Calculated properties

formula; case; method; remark; In 3d chemical shift in binding energy, referenced to the average of all In sites in the defect-free film [eV]
amorphous InGaZnO4 cooled from the melt at 3 K/ps; "In atom (neighbours O at 2.08, 2.22, 2.29, 2.38 and 2.39 Å; H at 1.79 Å; nearest metal Ga at 3.02 Å; 1.79 Å from the defect) at interstitial H (charge -1; as H on metal; nearest metals In at 1.8 Å, Ga at 2.1 Å, Ga at 2.6 Å, Ga at 2.8 Å and Ga at 2.8 Å)"; LAK ΔSCF on r2SCAN geometries; "not checked against measurements; a learned potential made the glass; usually not the lowest form at this charge; includes a lasting rearrangement of the glass; without the cell's charged background, about 0.2 eV higher per unit of positive charge"; 0.09